Relaxed structures from a DFT study of Hf on Nb's site at the 1/2⟨111⟩ screw dislocation in Nb (Im-3m)

They can include metastable forms and reference structures, such as a clean host or a free molecule. Learned potentials proposed many of the starting structures, and made any amorphous part.

The defect in the dipole's cell (HfNb404), relaxed in PBEsol with the first 222 atoms held:
405
Lattice="20.0833 -20.8592 1.4861 20.0833 20.8592 -1.4861 0 0 8.5031" pbc="T T T"
Nb 20.99 17.399 -1.175
Nb 27.617 10.427 -0.593
Nb 15.645 8.146 -0.403
Nb 23.69 12.772 -0.394
Nb 19.699 5.807 -0.261
Nb 19.711 10.424 -0.332
Nb 19.703 15.042 -0.294
Nb 15.62 3.591 -0.241
Nb 6.013 5.881 -0.106
Nb 15.473 -1.025 0.122
Nb 10.142 3.651 0.221
Nb 10.147 8.156 0.206
Nb 4.822 -1.022 0.353
Nb 26.31 12.783 0.428
Nb 14.277 5.873 0.534
Nb 11.457 -8.085 0.644
Nb 11.462 -3.385 0.558
Nb 18.362 8.129 0.621
Nb 22.372 10.425 0.586
Nb 18.365 12.718 0.604
Nb 22.359 15.099 0.624
Nb 8.775 1.329 0.714
Nb 4.669 3.598 0.686
Nb 18.316 3.533 0.764
Nb 7.535 -5.726 0.917
Nb 14.212 1.311 0.86
Nb 8.76 5.883 1.038
Nb 18.024 -5.757 1.225
Nb 3.562 -3.392 1.203
Nb 7.447 -1.036 1.178
Nb 18.022 -15.104 1.255
Nb 22.016 -12.722 1.275
Nb 18.009 -10.43 1.293
Nb 14.088 -3.372 1.294
Nb 12.903 8.155 1.34
Nb 14.072 -8.076 1.438
Nb 25.001 10.426 1.438
Nb 3.401 1.272 1.47
Nb 12.898 3.611 1.486
Nb 17.011 10.423 1.508
Nb 24.991 15.132 1.475
Nb 17.003 5.857 1.586
Nb 21.045 8.102 1.573
Nb 21.047 12.747 1.558
Nb 10.149 -10.432 1.682
Nb 10.148 -5.739 1.67
Nb 10.145 -1.034 1.655
Nb 20.99 17.399 1.659
Nb 16.892 1.268 1.823
Nb 7.389 3.617 1.793
Nb 20.809 -19.681 2.008
Nb 6.207 -3.37 2.03
Nb 16.736 -3.391 2.119
Nb 12.847 -1.041 2.131
Nb 20.678 -15.047 2.173
Nb 20.67 -10.429 2.211
Nb 11.53 5.879 2.225
Nb 27.617 10.427 2.242
Nb 16.691 -12.777 2.273
Nb 24.733 -12.705 2.3
Nb 16.692 -8.084 2.259
Nb 2.158 -1.094 2.29
Nb 12.761 -5.727 2.421
Nb 6.077 1.315 2.434
Nb 15.645 8.146 2.431
Nb 23.69 12.772 2.44
Nb 12.764 -10.432 2.472
Nb 19.711 10.424 2.502
Nb 19.703 15.042 2.541
Nb 11.511 1.324 2.578
Nb 15.62 3.591 2.593
Nb 19.699 5.807 2.573
Nb 8.84 -8.084 2.707
Nb 6.013 5.881 2.729
Nb 8.831 -3.384 2.768
Nb 15.473 -1.025 2.956
Nb 10.147 8.156 3.04
Nb 19.392 -17.403 3.054
Nb 19.336 -8.107 3.14
Nb 10.142 3.651 3.055
Nb 23.371 -14.994 3.162
Nb 19.334 -12.752 3.156
Nb 15.388 -5.726 3.211
Nb 4.822 -1.022 3.187
Nb 15.38 -10.431 3.275
Nb 26.31 12.783 3.262
Nb 27.473 -12.699 3.39
Nb 11.462 -3.385 3.392
Nb 14.277 5.873 3.369
Nb 22.372 10.425 3.42
Nb 18.365 12.718 3.439
Nb 11.457 -8.085 3.478
Nb 8.775 1.329 3.548
Nb 4.669 3.598 3.52
Nb 18.362 8.129 3.456
Nb 22.359 15.099 3.459
Nb 18.316 3.533 3.599
Nb 14.212 1.311 3.694
Nb 7.535 -5.726 3.752
Nb 8.76 5.883 3.872
Nb 22.059 -17.322 4
Nb 3.562 -3.392 4.038
Nb 7.447 -1.036 4.012
Nb 18.022 -15.104 4.089
Nb 22.016 -12.722 4.109
Nb 18.009 -10.43 4.128
Nb 18.024 -5.757 4.059
Nb 14.088 -3.372 4.128
Nb 12.903 8.155 4.175
Nb 14.072 -8.076 4.272
Nb 3.401 1.272 4.305
Nb 12.898 3.611 4.321
Nb 17.011 10.423 4.342
Nb 25.001 10.426 4.272
Nb 24.991 15.132 4.309
Nb 17.003 5.857 4.421
Nb 21.044 8.102 4.407
Nb 21.047 12.747 4.392
Nb 10.149 -10.432 4.517
Nb 10.148 -5.739 4.504
Nb 10.145 -1.034 4.489
Nb 20.99 17.399 4.494
Nb 7.389 3.617 4.627
Nb 16.892 1.268 4.657
Nb 20.809 -19.681 4.843
Nb 6.207 -3.37 4.864
Nb 20.678 -15.047 5.007
Nb 20.67 -10.429 5.046
Nb 16.736 -3.391 4.953
Nb 12.847 -1.041 4.966
Nb 16.691 -12.777 5.107
Nb 24.733 -12.705 5.135
Nb 16.692 -8.084 5.093
Nb 2.158 -1.094 5.124
Nb 11.53 5.879 5.059
Nb 27.617 10.427 5.076
Nb 12.764 -10.432 5.306
Nb 12.761 -5.727 5.255
Nb 6.077 1.315 5.268
Nb 15.645 8.146 5.265
Nb 19.711 10.424 5.336
Nb 23.69 12.772 5.275
Nb 11.511 1.324 5.412
Nb 15.62 3.591 5.428
Nb 19.699 5.807 5.407
Nb 19.703 15.042 5.375
Nb 8.84 -8.084 5.541
Nb 8.831 -3.384 5.602
Nb 6.013 5.881 5.563
Nb 15.473 -1.025 5.79
Nb 19.392 -17.404 5.888
Nb 10.142 3.651 5.89
Nb 10.147 8.156 5.874
Nb 23.371 -14.994 5.996
Nb 19.334 -12.752 5.99
Nb 19.336 -8.107 5.975
Nb 15.388 -5.726 6.045
Nb 4.822 -1.022 6.022
Nb 15.38 -10.431 6.11
Nb 26.31 12.783 6.096
Nb 27.473 -12.699 6.225
Nb 11.462 -3.385 6.226
Nb 14.277 5.873 6.203
Nb 11.457 -8.085 6.313
Nb 18.362 8.129 6.29
Nb 22.372 10.425 6.254
Nb 18.365 12.718 6.273
Nb 22.359 15.099 6.293
Nb 8.775 1.329 6.382
Nb 18.316 3.533 6.433
Nb 4.669 3.598 6.355
Nb 14.212 1.311 6.529
Nb 7.535 -5.726 6.586
Nb 8.76 5.883 6.706
Nb 22.059 -17.322 6.834
Nb 7.447 -1.036 6.847
Nb 18.022 -15.104 6.923
Nb 22.016 -12.722 6.943
Nb 18.024 -5.757 6.894
Nb 3.562 -3.392 6.872
Nb 18.009 -10.43 6.962
Nb 14.088 -3.372 6.962
Nb 12.903 8.155 7.009
Nb 14.072 -8.075 7.106
Nb 3.401 1.272 7.139
Nb 25.001 10.426 7.107
Nb 24.991 15.132 7.143
Nb 12.898 3.611 7.155
Nb 21.045 8.102 7.242
Nb 17.011 10.423 7.177
Nb 21.047 12.747 7.226
Nb 10.148 -5.739 7.339
Nb 10.145 -1.034 7.324
Nb 17.003 5.857 7.255
Nb 10.149 -10.432 7.351
Nb 16.892 1.268 7.491
Nb 7.389 3.617 7.461
Nb 20.809 -19.681 7.677
Nb 6.207 -3.37 7.699
Nb 20.678 -15.047 7.841
Nb 16.736 -3.391 7.787
Nb 12.847 -1.041 7.8
Nb 16.691 -12.777 7.942
Nb 20.67 -10.429 7.88
Nb 16.692 -8.084 7.927
Nb 11.53 5.879 7.894
Nb 24.733 -12.705 7.969
Nb 2.158 -1.094 7.958
Nb 12.764 -10.432 8.14
Nb 12.761 -5.727 8.089
Nb 6.077 1.315 8.103
Nb 11.511 1.324 8.247
Nb 8.84 -8.084 8.375
Nb 8.831 -3.384 8.437
Nb 19.392 -17.403 8.723
Nb 23.371 -14.994 8.831
Nb 19.334 -12.752 8.824
Nb 19.336 -8.107 8.809
Nb 15.38 -10.431 8.944
Nb 15.388 -5.726 8.88
Nb 27.473 -12.699 9.059
Nb 22.059 -17.322 9.669
Nb 11.528 10.422 -0.652
Nb 23.689 8.081 -0.38
Nb 15.651 12.698 -0.419
Nb 34.176 3.367 -0.151
Nb 19.568 1.177 -0.067
Nb 19.573 19.677 -0.13
Nb 30.239 1.05 0.216
Nb 30.235 5.738 0.207
Nb 27.48 -3.65 0.41
Nb 36.981 -1.274 0.41
Nb 26.31 8.072 0.439
Nb 14.28 10.421 0.452
Nb 26.288 3.38 0.587
Nb 32.932 1.035 0.702
Nb 36.821 3.387 0.676
Nb 22.356 5.754 0.652
Nb 18.323 17.318 0.713
Nb 31.628 -5.896 0.85
Nb 22.237 1.088 0.861
Nb 26.174 -1.31 1.016
Nb 18.138 -1.094 1.017
Nb 32.847 5.722 0.962
Nb 22.061 -3.541 1.114
Nb 35.716 -3.604 1.195
Nb 31.615 -1.323 1.189
Nb 28.926 8.084 1.234
Nb 22.018 -8.135 1.258
Nb 26.099 -5.885 1.35
Nb 28.922 3.387 1.315
Nb 12.911 12.693 1.328
Nb 26.102 -10.429 1.428
Nb 14.072 -12.788 1.451
Nb 35.559 1.02 1.526
Nb 24.993 5.723 1.497
Nb 17.013 14.989 1.552
Nb 30.237 -8.169 1.679
Nb 30.251 -3.67 1.668
Nb 20.985 3.453 1.704
Nb 24.901 1.023 1.754
Nb 20.812 -1.184 1.945
Nb 31.553 3.382 1.944
Nb 34.375 -5.888 1.989
Nb 31.543 8.079 2.007
Nb 20.681 -5.813 2.141
Nb 24.76 -3.598 2.118
Nb 28.882 -1.355 2.191
Nb 11.528 10.424 2.182
Nb 24.736 -8.151 2.282
Nb 34.308 -1.32 2.283
Nb 27.623 5.729 2.292
Nb 38.225 1.09 2.424
Nb 15.649 12.699 2.415
Nb 28.855 -10.434 2.536
Nb 28.855 -5.894 2.495
Nb 23.688 8.082 2.454
Nb 27.533 1.034 2.574
Nb 23.641 3.389 2.591
Nb 34.177 3.366 2.685
Nb 19.574 19.676 2.705
Nb 19.569 1.177 2.767
Nb 32.997 -3.625 2.929
Nb 23.488 -1.274 2.886
Nb 19.393 -3.457 3.009
Nb 30.241 1.036 3.045
Nb 30.236 5.734 3.041
Nb 23.376 -5.861 3.129
Nb 15.39 -15.137 3.239
Nb 23.37 -10.428 3.205
Nb 27.482 -3.629 3.236
Nb 36.983 -1.275 3.243
Nb 26.309 8.072 3.273
Nb 14.28 10.42 3.286
Nb 27.478 -8.162 3.375
Nb 26.292 3.373 3.414
Nb 32.932 1.03 3.536
Nb 36.821 3.387 3.51
Nb 22.357 5.755 3.485
Nb 18.324 17.318 3.548
Nb 31.627 -5.891 3.682
Nb 22.24 1.089 3.695
Nb 26.157 -1.311 3.846
Nb 32.848 5.722 3.796
Nb 22.064 -3.54 3.947
Nb 18.139 -1.094 3.851
Nb 35.715 -3.601 4.03
Nb 31.616 -1.333 4.016
Nb 22.018 -8.135 4.092
Nb 28.918 3.385 4.147
Nb 28.925 8.082 4.068
Nb 26.103 -5.877 4.183
Nb 12.91 12.693 4.162
Nb 14.072 -12.788 4.286
Nb 26.102 -10.429 4.262
Nb 24.993 5.724 4.332
Nb 35.562 1.019 4.36
Nb 17.014 14.989 4.386
Nb 30.234 -8.164 4.511
Nb 30.239 -3.657 4.499
Nb 20.985 3.455 4.537
Nb 24.902 1.029 4.585
Nb 34.376 -5.887 4.82
Nb 20.81 -1.183 4.78
Nb 31.551 3.381 4.777
Nb 31.543 8.079 4.841
Nb 28.856 -1.306 4.913
Nb 20.681 -5.813 4.974
Nb 24.759 -3.595 4.958
Nb 11.528 10.424 5.016
Nb 24.735 -8.15 5.117
Nb 34.31 -1.319 5.116
Nb 27.62 5.728 5.123
Nb 15.65 12.7 5.249
Nb 28.851 -5.891 5.326
Nb 38.225 1.089 5.258
Nb 23.688 8.082 5.288
Nb 28.854 -10.433 5.369
Nb 27.528 1.053 5.406
Nb 23.639 3.393 5.424
Nb 34.176 3.364 5.518
Nb 19.574 19.677 5.539
Nb 19.568 1.177 5.601
Nb 23.482 -1.272 5.72
Nb 33 -3.623 5.762
Nb 19.393 -3.458 5.843
Nb 30.249 1.032 5.871
Nb 30.233 5.736 5.876
Nb 23.369 -10.428 6.039
Nb 23.374 -5.862 5.962
Nb 15.391 -15.137 6.073
Nb 27.491 -3.617 6.065
Nb 36.982 -1.275 6.078
Nb 26.309 8.075 6.108
Nb 14.279 10.423 6.12
Nb 27.475 -8.163 6.209
Nb 26.288 3.376 6.247
Nb 36.821 3.387 6.345
Nb 22.355 5.755 6.32
Nb 32.936 1.028 6.369
Nb 18.324 17.318 6.382
Nb 31.631 -5.899 6.509
Nb 22.238 1.091 6.53
Nb 32.848 5.72 6.63
Nb 26.144 -1.303 6.673
Nb 18.139 -1.094 6.685
Nb 22.063 -3.541 6.784
Nb 31.622 -1.341 6.846
Nb 22.018 -8.135 6.926
Nb 35.718 -3.603 6.864
Nb 28.926 8.083 6.903
Nb 26.102 -5.878 7.015
Nb 28.92 3.39 6.98
Nb 12.912 12.69 6.998
Nb 14.072 -12.788 7.12
Nb 26.102 -10.43 7.096
Nb 35.561 1.019 7.195
Nb 24.991 5.727 7.165
Nb 17.013 14.989 7.221
Nb 30.234 -8.168 7.346
Nb 30.272 -3.714 7.33
Nb 24.896 1.031 7.419
Nb 20.984 3.454 7.372
Nb 20.809 -1.183 7.615
Nb 31.551 3.382 7.609
Nb 34.376 -5.888 7.657
Nb 31.543 8.08 7.675
Nb 20.68 -5.813 7.809
Nb 24.76 -3.596 7.79
Hf 28.874 -1.326 7.803
Nb 24.735 -8.153 7.95
Nb 34.307 -1.32 7.953
Nb 27.622 5.73 7.958
Nb 38.225 1.089 8.092
Nb 28.855 -10.434 8.203
Nb 28.855 -5.901 8.164
Nb 27.501 1.091 8.244
Nb 23.639 3.39 8.26
Nb 33.002 -3.626 8.6
Nb 23.489 -1.274 8.557
Nb 19.392 -3.458 8.677
Nb 23.374 -5.861 8.794
Nb 15.391 -15.137 8.908
Nb 23.37 -10.428 8.874
Nb 27.479 -8.165 9.042

The defect in the dipole's cell (HfNb404), relaxed in PBEsol with the first 222 atoms held:
405
Lattice="20.0833 -20.8592 1.4861 20.0833 20.8592 -1.4861 0 0 8.5031" pbc="T T T"
Nb 20.99 17.399 -1.175
Nb 27.617 10.427 -0.593
Nb 15.645 8.146 -0.403
Nb 23.689 8.079 -0.38
Nb 15.648 12.7 -0.422
Nb 23.69 12.772 -0.394
Nb 19.711 10.424 -0.332
Nb 19.703 15.042 -0.294
Nb 34.175 3.365 -0.151
Nb 15.62 3.591 -0.241
Nb 6.013 5.881 -0.106
Nb 19.572 19.676 -0.13
Nb 10.142 3.651 0.221
Nb 36.981 -1.276 0.408
Nb 4.822 -1.022 0.353
Nb 26.309 8.07 0.441
Nb 26.31 12.783 0.428
Nb 14.277 5.873 0.534
Nb 14.278 10.423 0.451
Nb 11.457 -8.085 0.644
Nb 11.462 -3.385 0.558
Nb 18.362 8.129 0.621
Nb 22.372 10.425 0.586
Nb 18.365 12.718 0.604
Nb 22.359 15.099 0.624
Nb 8.775 1.329 0.714
Nb 36.821 3.387 0.676
Nb 4.669 3.598 0.686
Nb 18.322 17.317 0.713
Nb 7.535 -5.726 0.917
Nb 14.212 1.311 0.86
Nb 32.847 5.721 0.962
Nb 8.76 5.883 1.038
Nb 3.562 -3.392 1.203
Nb 7.447 -1.036 1.178
Nb 28.925 8.08 1.235
Nb 18.022 -15.104 1.255
Nb 12.903 8.155 1.34
Nb 14.072 -8.076 1.438
Nb 25.001 10.426 1.438
Nb 14.071 -12.788 1.451
Nb 35.56 1.017 1.526
Nb 3.401 1.272 1.47
Nb 12.898 3.611 1.486
Nb 17.011 10.423 1.508
Nb 24.991 15.132 1.475
Nb 17.003 5.857 1.586
Nb 21.045 8.102 1.573
Nb 21.047 12.747 1.558
Nb 17.01 14.989 1.551
Nb 10.149 -10.432 1.682
Nb 10.148 -5.739 1.67
Nb 10.145 -1.034 1.655
Nb 20.99 17.399 1.659
Nb 7.389 3.617 1.793
Nb 20.809 -19.681 2.008
Nb 6.207 -3.37 2.03
Nb 31.542 8.079 2.007
Nb 12.847 -1.041 2.131
Nb 20.678 -15.047 2.173
Nb 11.53 5.879 2.225
Nb 27.617 10.427 2.242
Nb 16.691 -12.777 2.273
Nb 2.158 -1.094 2.29
Nb 12.761 -5.727 2.421
Nb 38.224 1.089 2.424
Nb 6.077 1.315 2.434
Nb 15.645 8.146 2.431
Nb 15.648 12.7 2.413
Nb 23.69 12.772 2.44
Nb 12.764 -10.432 2.472
Nb 23.689 8.079 2.455
Nb 19.711 10.424 2.502
Nb 19.703 15.042 2.541
Nb 11.511 1.324 2.578
Nb 15.62 3.591 2.593
Nb 8.84 -8.084 2.707
Nb 34.175 3.365 2.683
Nb 6.013 5.881 2.729
Nb 19.572 19.676 2.705
Nb 8.831 -3.384 2.768
Nb 19.392 -17.403 3.054
Nb 10.142 3.651 3.055
Nb 15.39 -15.137 3.239
Nb 23.371 -14.994 3.162
Nb 36.981 -1.276 3.243
Nb 4.822 -1.022 3.187
Nb 15.38 -10.431 3.275
Nb 26.309 8.07 3.276
Nb 14.278 10.423 3.285
Nb 26.31 12.783 3.262
Nb 11.462 -3.385 3.392
Nb 14.277 5.873 3.369
Nb 22.372 10.425 3.42
Nb 18.365 12.718 3.439
Nb 11.457 -8.085 3.478
Nb 8.775 1.329 3.548
Nb 36.821 3.387 3.51
Nb 4.669 3.598 3.52
Nb 18.362 8.129 3.456
Nb 22.359 15.099 3.459
Nb 18.322 17.317 3.547
Nb 14.212 1.311 3.694
Nb 7.535 -5.726 3.752
Nb 32.847 5.721 3.796
Nb 8.76 5.883 3.872
Nb 22.059 -17.322 4
Nb 3.562 -3.392 4.038
Nb 7.447 -1.036 4.012
Nb 18.022 -15.104 4.089
Nb 28.925 8.08 4.069
Nb 12.903 8.155 4.175
Nb 14.071 -12.788 4.286
Nb 14.072 -8.076 4.272
Nb 3.401 1.272 4.305
Nb 12.898 3.611 4.321
Nb 17.011 10.423 4.342
Nb 25.001 10.426 4.272
Nb 24.991 15.132 4.309
Nb 35.56 1.017 4.36
Nb 17.003 5.857 4.421
Nb 21.044 8.102 4.407
Nb 21.047 12.747 4.392
Nb 17.01 14.989 4.386
Nb 10.149 -10.432 4.517
Nb 10.148 -5.739 4.504
Nb 10.145 -1.034 4.489
Nb 20.99 17.399 4.494
Nb 7.389 3.617 4.627
Nb 20.809 -19.681 4.843
Nb 31.542 8.079 4.841
Nb 6.207 -3.37 4.864
Nb 20.678 -15.047 5.007
Nb 12.847 -1.041 4.966
Nb 16.691 -12.777 5.107
Nb 2.158 -1.094 5.124
Nb 11.53 5.879 5.059
Nb 27.617 10.427 5.076
Nb 15.648 12.7 5.247
Nb 12.764 -10.432 5.306
Nb 12.761 -5.727 5.255
Nb 38.224 1.089 5.258
Nb 6.077 1.315 5.268
Nb 15.645 8.146 5.265
Nb 23.689 8.079 5.289
Nb 19.711 10.424 5.336
Nb 23.69 12.772 5.275
Nb 11.511 1.324 5.412
Nb 15.62 3.591 5.428
Nb 19.703 15.042 5.375
Nb 8.84 -8.084 5.541
Nb 34.175 3.365 5.518
Nb 19.572 19.676 5.539
Nb 8.831 -3.384 5.602
Nb 6.013 5.881 5.563
Nb 19.392 -17.404 5.888
Nb 10.142 3.651 5.89
Nb 23.371 -14.994 5.996
Nb 4.822 -1.022 6.022
Nb 15.39 -15.137 6.073
Nb 15.38 -10.431 6.11
Nb 36.981 -1.276 6.077
Nb 26.309 8.07 6.11
Nb 14.278 10.423 6.12
Nb 26.31 12.783 6.096
Nb 11.462 -3.385 6.226
Nb 14.277 5.873 6.203
Nb 11.457 -8.085 6.313
Nb 36.821 3.387 6.344
Nb 18.362 8.129 6.29
Nb 22.372 10.425 6.254
Nb 18.365 12.718 6.273
Nb 22.359 15.099 6.293
Nb 8.775 1.329 6.382
Nb 4.669 3.598 6.355
Nb 18.322 17.317 6.382
Nb 14.212 1.311 6.529
Nb 7.535 -5.726 6.586
Nb 32.847 5.721 6.63
Nb 8.76 5.883 6.706
Nb 22.059 -17.322 6.834
Nb 7.447 -1.036 6.847
Nb 18.022 -15.104 6.923
Nb 3.562 -3.392 6.872
Nb 28.925 8.08 6.903
Nb 12.903 8.155 7.009
Nb 14.071 -12.788 7.12
Nb 14.072 -8.075 7.106
Nb 3.401 1.272 7.139
Nb 25.001 10.426 7.107
Nb 24.991 15.132 7.143
Nb 35.56 1.017 7.195
Nb 12.898 3.611 7.155
Nb 21.045 8.102 7.242
Nb 17.011 10.423 7.177
Nb 21.047 12.747 7.226
Nb 17.01 14.989 7.22
Nb 10.148 -5.739 7.339
Nb 10.145 -1.034 7.324
Nb 17.003 5.857 7.255
Nb 10.149 -10.432 7.351
Nb 7.389 3.617 7.461
Nb 20.809 -19.681 7.677
Nb 6.207 -3.37 7.699
Nb 31.542 8.079 7.675
Nb 20.678 -15.047 7.841
Nb 12.847 -1.041 7.8
Nb 16.691 -12.777 7.942
Nb 11.53 5.879 7.894
Nb 2.158 -1.094 7.958
Nb 12.764 -10.432 8.14
Nb 12.761 -5.727 8.089
Nb 38.224 1.089 8.092
Nb 6.077 1.315 8.103
Nb 11.511 1.324 8.247
Nb 8.84 -8.084 8.375
Nb 8.831 -3.384 8.437
Nb 19.392 -17.403 8.723
Nb 23.371 -14.994 8.831
Nb 15.39 -15.137 8.907
Nb 15.38 -10.431 8.944
Nb 22.059 -17.322 9.669
Nb 11.529 10.424 -0.653
Nb 19.699 5.808 -0.262
Nb 19.563 1.182 -0.07
Nb 15.471 -1.025 0.123
Nb 30.239 1.03 0.222
Nb 30.235 5.734 0.209
Nb 10.149 8.153 0.207
Nb 27.52 -3.626 0.41
Nb 26.297 3.373 0.583
Nb 32.936 1.032 0.701
Nb 22.358 5.755 0.652
Nb 31.628 -5.889 0.841
Nb 18.315 3.535 0.763
Nb 22.237 1.102 0.864
Nb 26.158 -1.324 1.006
Nb 18.132 -1.091 1.018
Nb 22.07 -3.536 1.107
Nb 18.019 -5.761 1.226
Nb 35.714 -3.602 1.192
Nb 31.607 -1.331 1.163
Nb 22.015 -12.724 1.275
Nb 18.009 -10.431 1.293
Nb 22.013 -8.146 1.263
Nb 26.104 -5.885 1.34
Nb 14.087 -3.372 1.294
Nb 28.921 3.379 1.32
Nb 12.912 12.693 1.323
Nb 26.106 -10.438 1.431
Nb 24.994 5.723 1.502
Nb 30.243 -8.163 1.677
Nb 30.247 -3.655 1.664
Nb 20.987 3.455 1.7
Nb 24.912 1.03 1.756
Nb 16.889 1.27 1.823
Nb 20.801 -1.181 1.946
Nb 31.551 3.379 1.945
Nb 34.37 -5.884 1.984
Nb 20.677 -5.812 2.139
Nb 16.737 -3.392 2.12
Nb 28.871 -1.325 2.129
Nb 20.67 -10.43 2.21
Nb 24.761 -3.602 2.166
Nb 11.527 10.425 2.182
Nb 24.734 -12.709 2.301
Nb 24.742 -8.159 2.282
Nb 16.69 -8.086 2.259
Nb 34.305 -1.32 2.279
Nb 27.622 5.723 2.292
Nb 28.857 -10.432 2.537
Nb 28.856 -5.89 2.488
Nb 27.536 1.034 2.574
Nb 23.648 3.393 2.594
Nb 19.698 5.81 2.572
Nb 19.566 1.18 2.768
Nb 32.995 -3.62 2.92
Nb 23.482 -1.264 2.889
Nb 19.392 -3.458 3.008
Nb 15.472 -1.025 2.957
Nb 30.235 5.734 3.043
Nb 10.149 8.153 3.04
Nb 19.334 -8.108 3.142
Nb 23.374 -5.874 3.134
Nb 30.237 1.03 3.058
Nb 19.333 -12.754 3.156
Nb 23.371 -10.431 3.207
Nb 15.388 -5.726 3.213
Nb 27.491 -3.62 3.233
Nb 27.476 -12.7 3.394
Nb 27.484 -8.164 3.373
Nb 26.296 3.369 3.417
Nb 32.935 1.032 3.535
Nb 22.357 5.753 3.485
Nb 18.316 3.535 3.596
Nb 31.626 -5.887 3.676
Nb 22.24 1.096 3.695
Nb 26.17 -1.305 3.842
Nb 22.055 -3.536 3.944
Nb 18.138 -1.092 3.851
Nb 35.714 -3.601 4.026
Nb 31.607 -1.333 3.997
Nb 22.014 -12.724 4.108
Nb 18.009 -10.432 4.127
Nb 22.017 -8.135 4.095
Nb 18.023 -5.759 4.058
Nb 14.087 -3.372 4.128
Nb 26.109 -5.888 4.178
Nb 28.922 3.381 4.155
Nb 12.911 12.695 4.157
Nb 26.104 -10.433 4.262
Nb 24.994 5.725 4.335
Nb 30.241 -8.16 4.507
Nb 30.24 -3.654 4.497
Nb 20.987 3.455 4.536
Nb 24.905 1.028 4.589
Nb 16.888 1.271 4.656
Nb 34.371 -5.884 4.818
Nb 20.808 -1.174 4.781
Nb 31.551 3.379 4.779
Nb 24.76 -3.589 4.907
Nb 20.67 -10.43 5.045
Nb 20.681 -5.817 4.978
Nb 16.736 -3.392 4.955
Nb 28.875 -1.328 4.966
Nb 11.529 10.425 5.015
Nb 24.733 -12.708 5.134
Nb 24.733 -8.16 5.117
Nb 16.69 -8.086 5.092
Nb 34.306 -1.32 5.113
Nb 27.622 5.722 5.126
Nb 28.862 -5.884 5.322
Nb 28.857 -10.432 5.372
Nb 27.54 1.044 5.406
Nb 23.646 3.396 5.424
Nb 19.698 5.81 5.406
Nb 19.564 1.184 5.599
Nb 23.487 -1.268 5.728
Nb 32.993 -3.62 5.754
Nb 19.384 -3.457 5.84
Nb 15.472 -1.025 5.791
Nb 30.24 1.029 5.891
Nb 30.235 5.734 5.878
Nb 10.148 8.156 5.875
Nb 19.333 -12.754 5.99
Nb 23.368 -10.436 6.039
Nb 19.331 -8.111 5.975
Nb 23.384 -5.859 5.971
Nb 15.388 -5.726 6.046
Nb 27.474 -3.619 6.068
Nb 27.475 -12.701 6.226
Nb 27.487 -8.169 6.205
Nb 26.295 3.373 6.253
Nb 22.357 5.756 6.32
Nb 32.936 1.033 6.37
Nb 18.315 3.536 6.431
Nb 31.629 -5.887 6.511
Nb 22.238 1.099 6.524
Nb 26.185 -1.274 6.663
Nb 18.135 -1.089 6.688
Nb 22.021 -3.531 6.767
Nb 31.609 -1.332 6.832
Nb 22.014 -12.725 6.943
Nb 22.016 -8.138 6.923
Nb 18.021 -5.761 6.896
Nb 35.714 -3.602 6.861
Nb 18.008 -10.433 6.961
Nb 26.138 -5.947 7.002
Nb 14.088 -3.372 6.963
Nb 28.923 3.382 6.989
Nb 12.912 12.695 6.992
Nb 26.103 -10.438 7.1
Nb 24.995 5.724 7.17
Nb 30.242 -8.162 7.345
Nb 30.242 -3.655 7.327
Nb 24.906 1.035 7.422
Nb 20.985 3.459 7.368
Nb 16.888 1.27 7.491
Nb 20.799 -1.173 7.613
Nb 31.551 3.38 7.614
Nb 34.372 -5.884 7.653
Nb 20.676 -5.817 7.811
Hf 24.763 -3.597 7.788
Nb 16.735 -3.392 7.79
Nb 28.875 -1.327 7.8
Nb 20.668 -10.433 7.878
Nb 16.69 -8.086 7.928
Nb 34.306 -1.32 7.947
Nb 24.733 -12.709 7.969
Nb 24.738 -8.167 7.953
Nb 27.624 5.724 7.961
Nb 28.859 -10.435 8.207
Nb 28.863 -5.893 8.158
Nb 27.537 1.037 8.248
Nb 23.648 3.395 8.258
Nb 32.996 -3.62 8.589
Nb 23.448 -1.21 8.567
Nb 19.391 -3.459 8.68
Nb 19.334 -12.753 8.824
Nb 19.331 -8.109 8.808
Nb 23.355 -5.91 8.818
Nb 23.372 -10.436 8.872
Nb 15.387 -5.726 8.881
Nb 27.484 -8.169 9.048
Nb 27.476 -12.702 9.061
